Simulation summary

## trigonal V2N (space group P-31m), Hf solute, rich limits from the elemental reference phases or the onset of spontaneous vacancy formation, neglecting secondary compound phases
PBEsol on r2SCAN geometries results
remark: the same calculation in r2SCAN missed its lab check
equilibrium activation energy for diffusion by the V vacancy mechanism, relative to its most stable site (V-rich limit): 5.45 eV
equilibrium activation energy for diffusion by the V vacancy mechanism, relative to its most stable site (N-rich limit): 3.77 eV

## Sn at the Mo(110)/Ru(0001) coincidence interface, area per solute 1.05 nm², surface cell ratio 15:16, relative rotation 24.7°, residual Ru strain 3% / 0.9%
PBEsol results
remark: the same calculation in r2SCAN missed its lab check; an idealized interface, with no sites tried inside the Ru
Δ(2γ_int) per solute atom in the Rice-Wang model, solute on the Ru fracture surface (negative = embrittling): -1.39 eV

## SiH2I2* → SiHI2* + H* elementary reaction on Si-terminated IrSi ((011) facet, axes b < a < c) with an Cl precoverage of 8.9 per nm², slab cell with a surface area of 1.57 nm²
harmonic transition-state theory on r2SCAN+rVV10//rev-vdW-DF2 results
remark: the same calculation in rev-vdW-DF2 missed its lab check on clean surfaces' barriers; only an estimate, as no saddle converged
log10 of the reverse rate constant in s⁻¹ at 300 °C, per site at unit coverages: -8.7
base-10 logarithm of the reaction probability per incident gas molecule at 300 °C, if not blocked by the layer: -10.2

## bare Ru(0001), band of the bend of CH bonded to two C and Ru (the 6th highest in wavenumber of 7 such; 2 modes per cell) at the reacting site after the step aniline → NHPh* + H* (aniline dissociates at a bond to H), 1.0 nm² cell
r2SCAN+rVV10 results
remark: not checked against measurements; the product may have lower forms
infrared intensity per cell for polarization perpendicular to the surface: 0.1 km/mol